Simulation summary

Calculations on a Zn atom (in CH3Zn; bonded to C, and to 2 O of the surface) of reacted ZnMe2 (split into CH3Zn (on O) and CH3 (on Al)) on Al<sub>2</sub>O<sub>3</sub>(0001) (α phase, clean surface) (at a coverage of 0.73/nm²) with r2SCAN ΔSCF on r2SCAN+rVV10 geometries (remark: its lab check passed, but had no case like this; its calibration, in a metal, may not carry over; other products may be lower) yield a BE(Zn 2p3/2) relative to E<sub>vac</sub> of the surface prior to adsorption (single-line experimental calibration) of 1026.46 eV.

Calculations on a complex of Si incorporated on the Hf sublattice and N incorporated on the O sublattice (Si<sub>Hf</sub>–N<sub>O</sub>) in monoclinic HfO<sub>2</sub> (charge +3, on the O site with 3 Hf at 2.04 to 2.14 Å, atom: Si with 4 O at 1.71 to 1.80 Å and 1 N at 1.82 Å, part of the defect) with r2SCAN ΔSCF (remark: such values missed their lab check; the frozen core may make Si's shifts 10 to 20% too large) yield a Si 2p XPS chemical shift vs. Si on the Hf site (q = 0) of 0.67 eV, a Si 2p initial-state CLS vs. Si_Hf (q = 0) of 0.87 eV and a final-state contribution to the Si 2p core-level shift relative to Si on the Hf site in charge state 0 of -0.20 eV.

Calculations on the removal of one surface atom as ZrCl4(g) on initially bare m-ZrO<sub>2</sub>(-111) at an oxygen replacement density of 5.3 nm⁻², with 2 Cl taking the place of each O (1.33 nm² surface cell) with RPBE//r2SCAN+rVV10 (remark: not checked against measurements; a rebuilt layer, which a real surface needn't reach; an upper bound) yield a minimum removal energy over the sites sampled, any ligands coming from the surface of -0.27 eV.

Calculations on the gas-phase dissociation Zr(NH2)2(NMe2)2⁻ → Zr(NH2)(NMe2)2 + NH2⁻ with ωB97M-V//ωB97X-D3(BJ) (remark: not checked against measurements; more diffuse functions might bind the anion more; the ion is at best metastable) yield a ΔE<sub>diss</sub>(0 K) of 3.10 eV.

Calculations on O_Si defect 0.5 Å beneath the Si/Ti-terminated (131) surface of C54 TiSi<sub>2</sub> (indexed with a < b < c, O off-site after relaxation) with r2SCAN+rVV10 on rescaled rev-vdW-DF2 geometries (remark: the same calculation in rev-vdW-DF2 missed its lab check on pure metals) yield an O-for-Si substitutional energy with μ(O) = E(H<sub>2</sub>O, gas) − E(H<sub>2</sub>, gas) and μ(Si) = E(solid Si) per atom of -0.28 eV and a segregation energy relative to the equivalent site 4.6 Å below the surface (negative if this site is favored) of -2.01 eV.

With ωB97M-V//r2SCAN+rVV10, we obtain for Si2H6 adsorbed on hydrogen-terminated silicon (110) surface with one H atom on each topmost Si (1.25 nm² supercell) (remark: not checked against measurements) a molecular ΔE<sub>ads</sub> (negative for binding) of -0.30 eV.

With transition-state theory on RPBE, we obtain for a single S adatom on Ni(111) (remark: the same calculation in r2SCAN+rVV10 missed its lab check on barriers) a per-path rate constant for hopping in the lowest-barrier direction at 25 °C of 1.7e+08 s⁻¹, a per-path rate constant for hopping in the lowest-barrier direction at 100 °C of 1.3e+09 s⁻¹, a per-path rate constant for hopping in the lowest-barrier direction at 250 °C of 1.4e+10 s⁻¹ and a per-path rate constant for hopping in the lowest-barrier direction at 400 °C of 5.3e+10 s⁻¹.

With r2SCAN+rVV10, we obtain for the reaction [C5H9O2]* + Hf(NMe2)4 → NMe2* + [C5H9O2]Hf(NMe2)3* (Hf(NMe2)4 = tetrakis(dimethylamido)hafnium) at a full inhibitor layer of pivalic acid (bound by tBuCOOH → C5H9O2* + ½ H2; 3.8 per nm²) on bare Ru(0001) (1.57 nm² cell) a partial charge of the reacting Ru atom at the transition state from Bader analysis of 0.07 e, a partial charge of the reacting O atom at the transition state from Bader analysis of -1.31 e, a partial charge of the reacting Hf atom at the transition state from Bader analysis of 2.51 e and a partial charge of the reacting N atom at the transition state from Bader analysis of -1.12 e.

Calculations on one He atom in organosilicate glass (SiCOH) with CH2 as a quarter of its bridges (modelled as Si32C16O48H32) (at one cell's lowest site, centred 2.79 Å from the nearest atom of the undisturbed glass, closest contact He to H 2.80 Å) with r2SCAN+rVV10 (remark: not checked against measurements; the glass is a bond-switching model) yield a solution energy E<sub>sol</sub> (gas-phase reference, negative = bound) of -0.03 eV and a zero-point energy correction to the solution energy of 0.01 eV.

With DFT-HSE06, we obtain for an N atom (bonded to 4 Ga at 1.89 to 2.05 Å; 4.7 Å from the defect's centre; 1.2 Å into the GaN from the interface at the N face (000-1) of GaN) at an N vacancy (charge +3; 5.9 Å into the GaN from the interface at the N face (000-1) of GaN) in a stack of SiO<sub>2</sub> on polar GaN surfaces (remark: one small model of the interface) a ground-state IAO charge of N of -0.91 e.

Calculations on Ta<sub>2</sub>OsB<sub>2</sub> (#128) (cell and coordinates from the r²SCAN meta-GGA) with DFT-PBEsol yield a resistivity–mean free path product for transport along a, constant-λ approximation of 18.1 ×10⁻¹⁶ Ω m², a resistivity–mean free path product for transport along c, constant-λ approximation of 16.6 ×10⁻¹⁶ Ω m² and a resistivity-mean free path product ρλ in the constant-λ approximation (from the orientationally averaged conductivity) of 17.6 ×10⁻¹⁶ Ω m².

Calculations on an O atom (neighbours Ga at 1.83 Å (which has 4 O), Ga at 1.85 Å (4 O), Zn at 1.98 Å (5 O); 3.2 Å from the defect) at an O vacancy holding one H (charge +1; as H on metal; the missing O was bonded to 2 In and 2 Zn; nearest metals Zn at 2.0 Å, Zn at 2.0 Å, In at 2.1 Å, Zn at 3.2 Å and Ga at 3.3 Å) in a-InGaZnO<sub>4</sub> cooled at a rate of 270 × 10¹² K/s with HSE06 on r2SCAN geometries (remark: such values missed their lab check; a learned potential made the glass; includes a lasting rearrangement of the glass) yield a ¹⁷O quadrupole coupling C_Q (eQV_zz/h) of 4.70 MHz and an asymmetry parameter of the nuclear quadrupole interaction of 0.65.

With optB88-vdW//rev-vdW-DF2, we obtain for the reaction TaF<sub>5</sub>(g) + 13/2 Si<sub>2</sub>H<sub>6</sub>(g) → TaSi<sub>2</sub>(s) + 5/4 SiF<sub>4</sub>(g) + 39/4 SiH<sub>4</sub>(g) (remark: this method missed its lab check, putting depositions too far uphill) a reaction energy without zero-point or thermal corrections of -3.20 eV, a Δ<sub>r</sub>G at 200 °C, p<sub>i</sub> = 1 bar for every gas of -4.58 eV, a Δ<sub>r</sub>G at 300 °C, p<sub>i</sub> = 1 bar for every gas of -4.84 eV and a Δ<sub>r</sub>G at 400 °C, p<sub>i</sub> = 1 bar for every gas of -5.08 eV.

Calculations on Ge-doped m-ZrO<sub>2</sub> (space group P21/c), 6.25 cat.% Ge, with uncompensated O vacancies at 3.12% of O sites (stress-free, Zr<sub>30</sub>Ge<sub>2</sub>O<sub>62</sub> SQS supercell, one configuration) with HSE06 on r2SCAN+rVV10 geometries (remark: not checked against measurements) yield a relative energy (polar Pca2_1 phase = 0) of -43.3 meV per formula unit.

With ωB97M-V//r2SCAN+rVV10, we obtain for the reaction O-H* + AlEt3 → O-AlEt2* + C2H6 (AlEt3 = triethylaluminium) on methylated a-SiO<sub>2</sub> representing SiOCH, with surface densities of 2.8 nm⁻² for Si-CH<sub>3</sub> and 1.4 nm⁻² for OH (1.45 nm² supercell) (remark: r2SCAN+rVV10 missed its lab check on barriers; one patch of a glass that a learned potential made; the slab may have a lower form) a surface reaction barrier starting from the adsorbed state of 0.44 eV and a ΔE<sub>TS</sub> (vs. separated reactants) of -0.69 eV.

With LAK on r2SCAN geometries, we obtain for the 21 Ga atoms in amorphous InGaZnO_x (In/Ga/Zn molar ratio 1/3/6) (quenched sample no. 1, free of defects) (remark: such values missed their lab check; a learned potential made the glass) an avg. ⁷¹Ga QCC magnitude (C_Q, all sites) of 19.0 MHz, a mean absolute ⁷¹Ga C_Q of the 18 GaO4 sites of 19.2 MHz and a mean absolute ⁷¹Ga C_Q of the 3 GaO5 sites of 17.8 MHz.